monoclinic BaAuSbSe3 (P21/m, #11), (010) surface plane, 8.1 Å thick
functional: PBEsol
ionization potential: 4.87 eV

CaHfN2 (R-3m), (11-20) surface, 11.4 Å film
functional: r2SCAN+D3(BJ)
ionization potential: 3.16 eV